Simulation summary

We ran PBEsol on the neutral Se vacancy (site 2 of 3) in HgZn5S3Se3 (Pmm2, #25) (relative to the pure elements, supercell of 24 atoms) and found that its E_form is 3.14 eV.

We ran HSE06 on the neutral La self-interstitial in La2RhBi4 (P-4m2, #115) (relative to the pure elements, supercell of 28 atoms) (remark: doubtful: it includes the strain energy of another functional's geometry) and found that its E_form is -0.90 eV.